{"compound": "3C-SiC", "system": "I on the C site (I(C)), charge state +3, free-carrier scattering neglected, defect concentration 1 × 10²⁰ cm⁻³", "method": "HSE06 (partly with r2SCAN force constants) + T-matrix and Boltzmann transport", "remark": "the same calculation in r2SCAN missed its lab check on dopants that give free carriers; the defect's scattering is probably a little low; from a small supercell, whose images affect the defect strongly", "average rate of phonon scattering by defects at 2 THz [ns⁻¹]": 2.0, "average rate of phonon scattering by defects at 3 THz [ns⁻¹]": 30, "average rate of phonon scattering by defects at 4 THz [ns⁻¹]": 770, "average rate of phonon scattering by defects at 6 THz [ns⁻¹]": 81, "average rate of phonon scattering by defects at 8 THz [ns⁻¹]": 130, "average rate of phonon scattering by defects at 12 THz [ns⁻¹]": 150}
{"compound": "C", "space_group": "Fd3̄m, cubic", "system": "substitutional Mn dopant, q = +1, S = 2/2, without phonon–carrier scattering, n_def = 1×10²⁰ cm⁻³", "method": "PBEsol (partly with r2SCAN force constants) + T-matrix and Boltzmann transport", "remark": "the same calculation in r2SCAN missed its lab check on dopants that give free carriers; leaves out scattering by the defect's spin or reorientation; from a small supercell, whose images affect the defect strongly", "average rate of phonon scattering by defects at 4 THz [ns⁻¹]": 2.3, "average rate of phonon scattering by defects at 6 THz [ns⁻¹]": 200, "average rate of phonon scattering by defects at 8 THz [ns⁻¹]": 120, "average rate of phonon scattering by defects at 12 THz [ns⁻¹]": 64, "average rate of phonon scattering by defects at 16 THz [ns⁻¹]": 150, "average rate of phonon scattering by defects at 24 THz [ns⁻¹]": 110}